SnInS₂ (No. 166)
functional: GGA-PBEsol
theoretical density: 5.44 g/cm³
density of states at the Fermi level: 0.49 per eV per atom